DFT results

## hexagonal Zr4InC2S in No. 187, (11-20) facet, 5.0 Å slab
HSE06 results
remark: doubtful: it includes the strain energy of another functional's geometry
surface energy: 2.24 J m-2

## rhombohedral Ge2SeTe in No. 160, (11-20) facet, 4.1 Å slab
vdW-DF3-opt2 results
remark: doubtful: it includes the strain energy of another functional's geometry
surface energy: 0.37 J m-2

## tetragonal NbCuAl in No. 107, (100) facet, 4.3 Å slab
PBEsol results
surface energy: 2.28 J m-2

## Zr4CoNi in I422, (100) surface, 9.5 Å film
EAM (force field) results
surface energy: 2.12 J m-2

## tetragonal Ta4W in No. 87, (100) facet, 7.3 Å slab
PET-OMat-S (machine-learned potential) results
surface energy: 2.84 J m-2

## tetragonal Al3AsSb2 in No. 119, (100) facet, 4.3 Å slab
HISS results
remark: doubtful: it includes the strain energy of another functional's geometry
surface energy: 0.59 J m-2

## LaScP in I4/mmm, (100) surface, 4.2 Å film
rev-vdW-DF2 results
remark: doubtful: it includes the strain energy of another functional's geometry
surface energy: 1.14 J m-2

## rhombohedral Y4AuCu2Zn in No. 166, (10-10) facet, 7.1 Å slab
MS-PBEl results
remark: doubtful: it includes the strain energy of another functional's geometry
surface energy: 1.21 J m-2

## orthorhombic Ag2TeS2Se in No. 36, (010) facet, 4.2 Å slab
MS1 results
remark: doubtful: it includes the strain energy of another functional's geometry
surface energy: 0.06 J m-2

## cubic thulium antimonide (TmSb) in No. 225, (001) facet, 12.2 Å slab
PBEsol results
surface energy: 0.61 J m-2

## tetragonal NiCu2Al3 in No. 123, (101) facet, 11.2 Å slab
r²SCAN+rVV10 results
surface energy: 1.94 J m-2

## L12 Pt3In in Pm-3m, (111) surface, 9.2 Å film
HSE06 results
remark: doubtful: it includes the strain energy of another functional's geometry
surface energy: 1.46 J m-2

## tetragonal Mn3Ni in No. 139, (100) facet, 8.7 Å slab
MEAM (force field) results
surface energy: 1.72 J m-2

## tetragonal TaNb4Ga3 in No. 140, (101) facet, 4.5 Å slab
PBEsol results
surface energy: 2.23 J m-2

## orthorhombic Mn6Rh5Pd in No. 65, (010) facet, 12.7 Å slab
MACE-MPA-0 (machine-learned potential) results
surface energy: 1.80 J m-2

## orthorhombic BaSn2Te3 in No. 26, (110) facet, 4.1 Å slab
BEEF-vdW results
remark: doubtful: it includes the strain energy of another functional's geometry
surface energy: 0.23 J m-2